Computed values

Within r2SCAN, the (10-11) surface plane of Pd₃B in No. 182 (terminated by Pd over Pd and Pd) is found to have a work function φ of 4.47 eV.
The (011) surface plane of y-YDS (terminated by O over O, from the bulk band edges) was studied in HSE06, where its electron affinity equals 1.85 eV.
N substituting for O in calcium metagermanate in No. 2 (site 2i at 0.2 0.98 0.38) was studied in HSE06 (remark: further charges may be stable), where its (−/0) defect level above the top of the valence band equals 2.31 eV and its (−/0) defect level below the bottom of the conduction band equals 2.91 eV.
An Al interstitial in calcium monoaluminate in No. 11 was studied in DD-RSH-CAM, where its (−/0) defect level above the top of the valence band equals 7.94 eV and its (−/0) defect level below the bottom of the conduction band equals 0.84 eV.
Within r2SCAN, the (310) surface plane of Zr₄HfN₅ in No. 87 (terminated by Zr4HfN5 over Zr4HfN5) is found to have a mean of the two principal surface stresses (tension positive) of 4.1 N/m.
The (010) surface plane of α-strontium carbodiimide (terminated by SrCN₂ over SrCN₂) was studied in r2SCAN, where its surface energy per unit area equals 0.66 J/m².
The (210) surface plane of pyrite-type GeN₂ (terminated by half a layer of N over half a layer of Ge, half a layer of N and N) was studied in r2SCAN, where its theoretical surface gap equals 0.00 eV.
Within r2SCAN with HSE06 band edges, a Ba-site vacancy in norsethite barium magnesium carbonate in No. 167 (in the growth that favours it most) (remark: further charges may be stable) is found to have an E_f(q = -1, EF = E_VBM) of 3.93 eV and an E_f(q = -2, EF = E_VBM) of 6.06 eV.